Computed values

According to r2SCAN, Si_Zn in wolframite-type ZnWO₄ (1 in 4) has a substitutional energy of 0.45 eV.

According to HSE06, Ni_Ir (next to 6 Ir, 4 Mg and 4 Zr) in MgZr₂Ir₃ in No. 123 (1 in 12) has a substitutional energy of 1.16 eV.

At the AM05 level, Pb_Sb (site 2 of 2) in La₈Sb₅Te in No. 82 (1 in 10) (remark: doubtful: it includes the strain energy of another functional's geometry) shows a substitutional energy of 1.32 eV.

At the HSE06 level, Y substituting for Mg (site 3 of 3) in Mg3Zn5O8 in R3m (1 in 9) shows a substitutional energy of 0.08 eV.

According to PET-OMat-S (machine-learned potential), Co_Fe in CuAl2-type FeGe₂ (1 in 8) has a substitutional energy of -0.04 eV.

According to r²SCAN+SOC, P_Sb in In₃AlAs₃Sb in No. 25 (1 in 4) (remark: doubtful: it includes the strain energy of another functional's geometry) has a substitutional energy of -0.53 eV.

At the PBEsol level, Se_Sb (site 1 of 3) in In₈P₅Sb₃ in No. 1 (1 in 6) (remark: doubtful: it relaxed to a cell whose proportions differ from the given one's by over 8%) shows a substitutional energy of -0.51 eV.

According to SevenNet-l3i5 (machine-learned potential), Se_S (site 4 of 7) in Hf₃ZrS₇Te in No. 156 (1 in 28) (remark: doubtful: it includes the strain energy of another functional's geometry) has a substitutional energy of 0.38 eV.

According to r2SCAN, V substituting for Ni in L12 MnNi3 in Pm-3m (1 in 24) (remark: doubtful) has a substitutional energy of 0.10 eV.

According to r2SCAN, Sb_S (site 1 of 4) in SnMoS₂Se₂ in No. 1 (1 in 12) (remark: doubtful: it includes the strain energy of another functional's geometry) has a substitutional energy of 0.36 eV.

At the r2SCAN level, Zn_Ga in YPt₄GaAl₂ in No. 166 (1 in 4) shows a substitutional energy of 0.06 eV.

At the HSE06 level, N_Se (next to 1 Sb and 2 Y) in K₂YSbSe₄ in No. 10 (1 in 16) (remark: doubtful: it includes the strain energy of another functional's geometry) shows a substitutional energy of 3.24 eV.

At the HSE06 level, As_O (4-fold site) in In₂Si₂O₇ in No. 227 (1 in 28) (remark: doubtful: it includes the strain energy of another functional's geometry) shows a substitutional energy of 9.36 eV.

According to HSE06, Zr substituting for Ti in WTiC2 in Pmm2 (1 in 8) (remark: doubtful: the cell isn't fully relaxed) has a substitutional energy of 0.31 eV.

According to r2SCAN, Al_Pt in Ca₃Pt₆PdB₂ in No. 12 (1 in 18) has a substitutional energy of 0.50 eV.

According to HSE06, In_Ga (next to 2 As and 2 P) in Ga₅P₂As₂Sb in No. 5 (1 in 15) (remark: doubtful: it includes the strain energy of another functional's geometry) has a substitutional energy of 0.30 eV.

At the PET-OMat-S+D3(BJ) (machine-learned potential) level, Ru_Rh in RhAsS in No. 29 (1 in 8) shows a substitutional energy of 0.61 eV.

At the LDA level, Sn_Se (next to 1 Ti and 2 Zr) in ZrTiSe₄ in No. 10 (1 in 16) (remark: doubtful: it includes the strain energy of another functional's geometry) shows a substitutional energy of 2.26 eV.

At the r2SCAN level, Pb substituting for Au in AuCuIn2Te4 in I-42m (1 in 5) (remark: doubtful) shows a substitutional energy of 0.38 eV.

According to r2SCAN, Ag substituting for Ni in TiNiAl5 in P4/mmm (1 in 4) has a substitutional energy of 2.48 eV.

According to SevenNet-0 (machine-learned potential), Nb substituting for Ti (next to 4 Bi and 8 Ti) in Ti7Bi in I4/mmm (1 in 28) has a substitutional energy of 0.39 eV.

At the PBEsol level, Sn_Al in BeAl₂SiN₄ in No. 121 (1 in 16) shows a substitutional energy of 5.51 eV.

At the optB86b-vdW level, N substituting for O in RbAgO2 in Pmmm (1 in 16) (remark: doubtful: it includes the strain energy of another functional's geometry) shows a substitutional energy of 3.69 eV.

At the LDA level, P_Sb in Ga₅AlAs₅Sb in No. 8 (1 in 4) (remark: doubtful: it includes the strain energy of another functional's geometry) shows a substitutional energy of -0.70 eV.